Computed values

| Crystal | Case | Functional | Remark | Result |
|---|---|---|---|---|
| reaction SiH3Cl* → SiH3* + Cl* on Si-terminated NiSi2(111) precovered with 3.3 (EtCp) per nm² | 1.54 nm² cell | optB88-vdW//rev-vdW-DF2 | the same calculation in rev-vdW-DF2 missed its lab check on clean surfaces' barriers; the layer rearranges into a lower form than its reference; the layer has a lower arrangement that the search missed; the barrier may be too high, as the path starts above the reactants' lowest state; the surface itself rearranges; the search may have missed a lower arrangement of the layer | activation barrier for the back reaction starting from separately adsorbed products 1.48 eV |
| elementary step CH3OH* → CH3O* + H* on F-covered Mo(110) with 10.7 preadsorbed F atoms per nm² | 1.12 nm² cell | RPBE//rev-vdW-DF2 | the layer has a lower arrangement that the search missed; the barrier may be too high, as the path starts above the reactants' lowest state; counts from the reactant's rearranged layer; the top may be too high, as its layer is in a higher form than the reactant's | activation barrier for the back reaction starting from separately adsorbed products 2.27 eV; transition-state destabilization relative to the clean surface, both energies referenced to the gas (positive = less stable) 0.78 eV |
| reaction Al(CH3)* → Al* + CH3* on Al/Sc-terminated Al3Sc(111) precovered with 9.5 C per nm² | 1.16 nm² cell | optB88-vdW//rev-vdW-DF2 | the same calculation in rev-vdW-DF2 missed its lab check on clean surfaces' barriers; the surface itself rearranges; the layer rearranges into a lower form than its reference; an adsorbed state may be short-lived; the layer has a lower arrangement that the search missed; the barrier may be far too high, as the path may not begin at the reactant's lowest pose; may include a further rebuilding of the surface; the products may have a lower form, or attract; the top lies below the separated reactants or products | activation barrier for the back reaction starting from separately adsorbed products -0.33 eV |
| *O3 → *O2 + *O on Rh(111) predosed with oxygen to 6.0 atoms nm⁻² | 1.01 nm² cell | r2SCAN+rVV10//rev-vdW-DF2 | the same calculation in rev-vdW-DF2 missed its lab check on clean surfaces' barriers; the slab's lower magnetic state isn't used | activation barrier for the back reaction starting from separately adsorbed products 2.39 eV; Ea,app (from the gas-phase reactant) -2.59 eV |
| reaction SiCl2SiCl3* → SiCl3* + SiCl2* on Si-terminated tetragonal MoSi2(112) precovered with 7.3 N per nm² | 1.24 nm² cell | rev-vdW-DF2 | this method missed its lab check on clean surfaces' barriers; the surface itself rearranges; the layer rearranges into a lower form than its reference; the layer has a lower arrangement that the search missed; may include a further rebuilding of the surface; a lower path, on which other bonds change too, may exist | activation barrier for the back reaction starting from separately adsorbed products 1.47 eV |
| reaction Ru(C6H6)(chd)* → Ru(cyclo[CCHCHCHCHCH])(chd)* + H* on Ru(0001) precovered with 3.8 CO per nm² | 1.59 nm² cell, chd: 1,3-cyclohexadiene | RPBE//rev-vdW-DF2 | - | activation barrier for the back reaction starting from separately adsorbed products 1.77 eV |
| reaction Si3H8* + Cl* → SiH3SiH2SiH2* + HCl* on Si-terminated C54-TiSi2(111) precovered with 10.3 Cl per nm² | 1.36 nm² cell | rev-vdW-DF2 | this method missed its lab check on clean surfaces' barriers; the surface itself rearranges; the layer rearranges into a lower form than its reference; an adsorbed state may be short-lived; the layer has a lower arrangement that the search missed; the barrier may be too high, as the path starts above the reactants' lowest state; may include a further rebuilding of the surface | activation barrier for the back reaction starting from separately adsorbed products 2.10 eV |
| H2* → 2 H* on EtCp/Ir(111) at 2.5 EtCp nm⁻² | 1.61 nm² cell | r2SCAN+rVV10//rev-vdW-DF2 | the same calculation in rev-vdW-DF2 missed its lab check on clean surfaces' barriers; the saddle is mainly another motion than the bond's breaking | activation barrier for the back reaction starting from separately adsorbed products 1.36 eV; Ea,app (from the gas-phase reactant) 0.23 eV |
| reaction Ni(Me-amd)* → Ni* + Me-amd* on Al/Ni-terminated NiAl(110) precovered with 4.3 CN per nm² | 0.94 nm² cell, Me-amd: N,N'-dimethylacetamidinate | r2SCAN+rVV10//rev-vdW-DF2 | the same calculation in rev-vdW-DF2 missed its lab check on clean surfaces' barriers; the layer rearranges into a higher form than its reference, and a lower one may exist; the saddle has no imaginary mode on a rigid slab; the search may have missed a lower arrangement of the layer | activation barrier for the back reaction starting from separately adsorbed products 0.82 eV |